First-principles data

We ran DFT-r2SCAN on Ba2Ca4TiO8 (I4/mmm, tetragonal) (on the lattice of Ba2Sr4TiO8) and found that its theoretical minimum direct band gap is 3.046 eV.

When Cd2Al3 (P-3m1) is calculated with rMS-RPBEl, the theoretical band gap is 0.0 eV.